DFT results

LAK on r2SCAN geometries predicts that an O atom (bonded to 3 Ga; 3.76 Å from the defect) at an O vacancy holding one H (charge -1; as H on metal; the missing O was bonded to 3 Ga; nearest metals Ga at 1.7 Å, Ga at 1.9 Å, Ga at 2.2 Å, Ga at 2.7 Å and Ga at 3.2 Å) in amorphous Ga₂O₃ (a-Ga₂O₃) (remark: such values missed their lab check; a learned potential made the glass; metals trap two of the electrons, and in HSE06 such forms are almost never as stable as charge +1) has a C_Q(¹⁷O) of 5.77 MHz.

HSE06 on r2SCAN geometries gives an O atom (bonded to 1 In and 2 Ga; 3.58 Å from the defect) at interstitial H (charge -1; as H on metal; nearest metals Ga at 1.7 Å, In at 2.0 Å, Ga at 2.7 Å, In at 3.3 Å and In at 3.3 Å) in amorphous In-Ga oxide (In:Ga = 1:1) (remark: such values missed their lab check; a learned potential made the glass; usually not the lowest form at this charge) a C_Q(¹⁷O) of 4.73 MHz.

LAK on r2SCAN geometries predicts that an O atom (bonded to 4 In; 2.93 Å from the defect) at interstitial H (charge -1; as H on metal; nearest metals In at 1.8 Å, In at 2.1 Å, In at 2.8 Å, In at 2.8 Å and In at 2.8 Å) in amorphous In-Ga-Zn oxide (In:Ga:Zn = 10:1:1) (remark: such values missed their lab check; a learned potential made the glass; usually not the lowest form at this charge) has a C_Q(¹⁷O) of -1.38 MHz.

DFT (r2SCAN) gives an O atom (bonded to 2 Ga and 1 Zn; 2.91 Å from the defect) at an O vacancy holding two H (charge 0; as two H on metals; the missing O was bonded to 2 Ga and 2 Zn; nearest metals Ga at 1.8 Å, Zn at 2.1 Å, Ga at 2.7 Å, Zn at 2.7 Å and Zn at 3.6 Å) in amorphous InGaZnO4 of low density (5.24 g/cm³) (remark: such values missed their lab check; a learned potential made the glass; includes a lasting rearrangement of the glass) a C_Q(¹⁷O) of 5.53 MHz and an electric field gradient asymmetry parameter of 0.71.

LAK on r2SCAN geometries gives an O atom (bonded to 3 In and 1 Ga; 3.20 Å from the defect) at interstitial H (charge -1; as a hydroxyl; nearest metals Zn at 2.5 Å, Ga at 2.5 Å, Zn at 2.5 Å, In at 2.6 Å and In at 2.8 Å) in a-InGaZnO (In:Ga:Zn = 3:1:1) (remark: such values missed their lab check; a learned potential made the glass; it may ionize in a larger cell; metals trap two of the electrons, and in HSE06 such forms are almost never as stable as charge +1; includes a lasting rearrangement of the glass) a C_Q(¹⁷O) of -2.51 MHz.

HSE06 on r2SCAN geometries predicts that an O atom (bonded to 2 In and 1 Ga; 3.23 Å from the defect) at interstitial H (charge -1; as a hydroxyl; nearest metals Zn at 2.4 Å, In at 2.5 Å, In at 2.5 Å, In at 2.6 Å and In at 2.9 Å) in amorphous In-Ga-Zn oxide (In:Ga:Zn = 2:3:1) (remark: such values missed their lab check; a learned potential made the glass; metals trap two of the electrons, and in HSE06 such forms are almost never as stable as charge +1; includes a lasting rearrangement of the glass) has a C_Q(¹⁷O) of 5.02 MHz.

DFT (r2SCAN) gives an O atom (bonded to 2 In and 1 Zn; 2.74 Å from the defect) at an O vacancy holding two H (charge 0; as two H on metals; the missing O was bonded to 2 Ga and 1 Zn; nearest metals Ga at 1.7 Å, Zn at 2.0 Å, Ga at 2.0 Å, Ga at 3.1 Å and In at 3.4 Å) in a-InGaZnO (In:Ga:Zn = 1:3:2) (remark: such values missed their lab check; a learned potential made the glass) a C_Q(¹⁷O) of -1.90 MHz and an electric field gradient asymmetry parameter of 0.86.

LAK on r2SCAN geometries predicts that an O atom (bonded to 3 In and 1 Ga; 2.63 Å from the defect) at interstitial H (charge +1; as a hydroxyl; nearest metals Zn at 2.4 Å, In at 2.5 Å, In at 2.6 Å, In at 2.7 Å and In at 2.7 Å) in amorphous In-Ga-Zn oxide (In:Ga:Zn = 4:1:1) (remark: such values missed their lab check; a learned potential made the glass) has a C_Q(¹⁷O) of 2.66 MHz.

DFT (r2SCAN) predicts that an O atom (bonded to 4 Zn at 1.95 to 2.03 Å) in amorphous indium zinc oxide with an atomic In:Zn ratio of 1:2 (quenched, defect-free, sample ID 2) (remark: such values missed their lab check; a learned potential made the glass) has a C_Q(¹⁷O) of 2.39 MHz and an electric field gradient asymmetry parameter of 0.44.

HSE06 on r2SCAN geometries predicts that an O atom (bonded to 1 In and 3 Ga; to 1 In and 2 Ga without the defect; 3.47 Å from the defect) at interstitial H (charge -1; as a hydroxyl; nearest metals Zn at 2.5 Å, Ga at 2.5 Å, In at 2.7 Å, Ga at 2.8 Å and Ga at 2.8 Å) in a-InGaZnO (In:Ga:Zn = 2:2:1) (remark: such values missed their lab check; a learned potential made the glass; metals trap two of the electrons, and in HSE06 such forms are almost never as stable as charge +1) has a C_Q(¹⁷O) of -2.24 MHz.

HSE06 on r2SCAN geometries predicts that an O atom (bonded to 4 In at 2.09 to 2.31 Å) (the lower in coupling of 2 such) in amorphous indium gallium oxide with an atomic In:Ga ratio of 3:1 (quenched, defect-free, sample ID 1) (remark: such values missed their lab check; a learned potential made the glass) has a C_Q(¹⁷O) of 2.26 MHz.

LAK on r2SCAN geometries predicts that an O atom (bonded to 2 In and 1 Zn at 1.98 to 2.20 Å) in a-InGaZnO (In:Ga:Zn = 2:1:1) (quenched, defect-free, sample ID 1) (remark: such values missed their lab check; a learned potential made the glass) has a C_Q(¹⁷O) of 1.71 MHz.

DFT (r2SCAN) gives an O atom (bonded to 3 In and 1 Ga; 3.36 Å from the defect) at an O vacancy holding two H (charge 0; as two H on metals; the missing O was bonded to 1 In, 1 Ga and 2 Zn; nearest metals Zn at 1.9 Å, Ga at 1.9 Å, Zn at 2.2 Å, In at 2.8 Å and Ga at 3.4 Å) in amorphous In-Ga-Zn oxide (In:Ga:Zn = 3:1:2) (remark: such values missed their lab check; a learned potential made the glass; the sign means little, as η is near 1) a C_Q(¹⁷O) of -2.84 MHz and an electric field gradient asymmetry parameter of 0.99.

LAK on r2SCAN geometries gives an O atom (bonded to 2 In and 1 Zn; 2.97 Å from the defect) at an O vacancy (charge 0; the missing O was bonded to 1 In, 1 Ga and 1 Zn; nearest metals Ga at 1.5 Å, Zn at 1.6 Å, In at 2.1 Å, In at 3.2 Å and In at 3.4 Å) in a-InGaZnO (In:Ga:Zn = 4:2:3) (remark: such values missed their lab check; a learned potential made the glass) a C_Q(¹⁷O) of 3.11 MHz.

HSE06 on r2SCAN geometries predicts that an O atom (bonded to 1 In and 3 Zn; 3.54 Å from the defect) at an O vacancy (charge +2; the missing O was bonded to 2 In and 1 Zn; nearest metals Zn at 2.1 Å, In at 2.4 Å, In at 2.4 Å, Zn at 3.0 Å and In at 3.3 Å) in a-InGaZnO (In:Ga:Zn = 5:1:6) (remark: such values missed their lab check; a learned potential made the glass; includes a lasting rearrangement of the glass; the sign means little, as η is near 1) has a C_Q(¹⁷O) of -2.20 MHz.

DFT (r2SCAN) predicts that an O atom (bonded to 3 In at 2.08 to 2.18 Å) in amorphous In2O3 (defect-free, quenched sample 2) (remark: such values missed their lab check; a learned potential made the glass) has a C_Q(¹⁷O) of 2.96 MHz and an electric field gradient asymmetry parameter of 0.28.

DFT (r2SCAN) gives an O atom (bonded to 4 Zn at 1.95 to 1.97 Å) in amorphous In-Zn oxide (In:Zn = 1:3) (defect-free, quenched sample 2) (remark: such values missed their lab check; a learned potential made the glass) a C_Q(¹⁷O) of 3.53 MHz and an electric field gradient asymmetry parameter of 0.62.

LAK on r2SCAN geometries predicts that an O atom (bonded to 2 Ga and 1 Zn at 1.85 to 2.08 Å) in amorphous Ga-Zn oxide (Ga:Zn = 5:1) (defect-free, quenched sample 2) (remark: such values missed their lab check; a learned potential made the glass) has a C_Q(¹⁷O) of 5.33 MHz.

LAK on r2SCAN geometries predicts that an O atom (bonded to 1 Ga and 3 Zn; 3.80 Å from the defect) (the higher in coupling of 2 such) at interstitial H (charge +1; as a hydroxyl; nearest metals Ga at 2.4 Å, Zn at 2.5 Å, Zn at 2.5 Å, Zn at 2.6 Å and Zn at 2.8 Å) in amorphous Ga-Zn oxide (Ga:Zn = 1:2) (remark: such values missed their lab check; a learned potential made the glass; includes a lasting rearrangement of the glass; the sign means little, as η is near 1) has a C_Q(¹⁷O) of 3.34 MHz.

DFT (r2SCAN) gives an O atom (bonded to 2 In and 3 Zn; 3.37 Å from the defect) at an O vacancy holding two H (charge +2; as one H on metal and a hydroxyl; the missing O was bonded to 2 In and 1 Zn; nearest metals Zn at 1.9 Å, In at 2.0 Å, In at 2.3 Å, In at 3.2 Å and In at 3.4 Å) in amorphous indium zinc oxide with an atomic In:Zn ratio of 1:1 (remark: such values missed their lab check; a learned potential made the glass) a C_Q(¹⁷O) of 1.21 MHz and an electric field gradient asymmetry parameter of 0.54.

LAK on r2SCAN geometries gives an O atom (bonded to 2 In and 1 Zn; 2.68 Å from the defect) at an O vacancy holding one H (charge +1; as H on metal; the missing O was bonded to 3 In and 1 Zn; nearest metals Zn at 2.2 Å, In at 2.2 Å, In at 2.3 Å, In at 2.3 Å and Zn at 3.4 Å) in amorphous In-Zn oxide (In:Zn = 2:1) (remark: such values missed their lab check; a learned potential made the glass) a C_Q(¹⁷O) of 3.75 MHz.

LAK on r2SCAN geometries predicts that an O atom (bonded to 1 In, 1 Ga and 1 Zn at 1.84 to 2.10 Å) in a-InGaZnO (In:Ga:Zn = 1:2:1) (quenched, defect-free, sample ID 3) (remark: such values missed their lab check; a learned potential made the glass) has a C_Q(¹⁷O) of 5.11 MHz.